Compound; Symmetry; Method; Remark; Result
SrTeF₆; Fm3̄m, no. 225; SevenNet-0 (machine-learned potential); -; bulk modulus K 40 GPa
Ca₄SrBaP₄; C2/m, no. 12; PBEsol; doubtful; electron effective mass m* 0.63 m_0